Calculations on ScCuSe2 (P-421m) with evGW0@r2SCAN yield a computed band-gap energy of 1.7 eV.
With HSE06 hybrid DFT, we obtain for SrCa2SiCl2 (Immm) a computed band-gap energy of 0.4 eV.